Calculated properties

At the r²SCAN level, an oxygen-site vacancy (VO) in monoclinic HfO2 (0 charge state, on the oxygen site with 4 hafnium neighbors between 2.14 and 2.25 Å) (remark: the vacancy's electrons may be shared out unevenly) shows an average Bader charge of 2 O atoms 2.6 Å from the defect center of -1.37 e, a Bader charge of one O atom 2.7 Å from the defect center of -1.36 e, an average Bader charge of 2 O atoms 2.9 Å from the defect center of -1.30 e, a Bader charge of one O atom 3.0 Å from the defect center of -1.30 e, a Bader charge of one O atom 3.3 Å from the defect center of -1.29 e and an average Bader charge of 3 O atoms 3.6 Å from the defect center of -1.33 e.

According to r²SCAN on r²SCAN+rVV10 geometries, a surface O atom (bonded to Si, and to Hf of the adsorbate; 0.4 Å below the adsorbate-free surface's top heavy atom) beside the adsorbed product of the step O-Hf(C5H5)(NMe2)(OH)* + H2O → O-Hf(C5H5)(OH)2* + HNMe2 (earlier: HfCp(NMe2)3 binds at O-H and loses NMe2 as HNMe2, then H2O replaces the grafted group's NMe2 with OH, releasing HNMe2) on hydroxylated α-cristobalite SiO2(101) (single silanols, 4.9 OH/nm²) (adsorbate coverage of 0.61 per nm²) (remark: the product may have lower forms) has a ground-state Bader charge of O of -1.46 e and a QTAIM charge of O in the presence of the core hole, including the hole's charge of -0.83 e.